First-principles data

Within PBEsol at r²SCAN's lattice, the (Hᵢ + Hᵢ) complex in o-HfO₂ (No. 29) (charge -2, C1 symmetry, local vibrational mode: the highest of 6) is found to have a harmonic wavenumber (96-site cell, one k-point) of 1661 cm-1.